DFT results

Mg2Si2SbPAs2 (No. 5) by DFT (r2SCAN) => average Mg-site bond length (4 nearest neighbors) 2.651 Å
Mg5ZnS4TeSe (Pm) by DFT (r2SCAN) => average Mg-site bond length (4 nearest neighbors) 2.517 Å
Cu2MgSnSTe3 (No. 8) by DFT (r2SCAN) => average Mg-site bond length (4 nearest neighbors) 2.716 Å
PbMg2SeTe2 (No. 8) by DFT (r2SCAN) => average Mg-site bond length (4 nearest neighbors) 2.717 Å